Crystal; Symmetry; Functional; Frequency of the lowest Γ-point optical mode (negative values denote imaginary frequencies) [cm^-1]
Ca2RaAs2; No. 164; PBEsol; 63.37
Sc2SbBi; Pbcm; PET-OMat-S (machine-learned potential); 46.58